| compound | space group | system | theory | remark | γ_surf [J m⁻²] |
|---|---|---|---|---|---|
| trigonal Zn₄Zr₃TiN₈ | P3m1 | (11-20) facet | r²SCAN | - | 1.8 |
| B2 LaMg | - | (211) facet | r²SCAN | perhaps lowered by a distortion | 0.9 |
| triclinic LiGeTe₂ | P-1 | (100) facet | r²SCAN | - | 0.1 |
| Li3PS4 | Pna21 | (100) surface | r²SCAN | - | 0.3 |
| monoclinic FeCoGe₂ | P2₁ | (100) facet | r²SCAN | - | 1.2 |
| BeTe | P63mc | (11-20) surface | r²SCAN | - | 0.4 |
| orthorhombic Al₃Si₂ | Pmma | (013) facet | r²SCAN | - | 1.1 |
| hexagonal NbZn₂ | P6₃/mmc | (10-11) facet | r²SCAN | - | 2.1 |
| rhombohedral Ag₂MgGeTe₄ | R-3m | (01-18) facet | r2SCAN+rVV10 | - | 0.4 |
| Pd3S8 | R-3 | (6-2-45) surface | r²SCAN | perhaps lowered by a distortion | 0.4 |
| orthorhombic Pd₄H₃ | Cmmm | (120) facet | PBEsol | - | 1.2 |
| rhombohedral NaSiN | R3m | (10-11) facet | r2SCAN+rVV10 | perhaps lowered by a distortion | 0.8 |
| tetragonal Nb₅GeSb₂ | I4/mcm | (111) facet | r2SCAN+rVV10 | - | 1.9 |
| orthorhombic BaLaNb₂O₃N₃ | Pmc2₁ | (011) facet | r²SCAN | may be polar | 1.4 |
| triclinic Cs₂Rb₂Te₃S₃ | P1 | (2-10) facet | r2SCAN+rVV10 | - | 0.3 |
| monoclinic FeCo₂Ni₃Pt₃ | C2 | (131) facet | r²SCAN | - | 1.9 |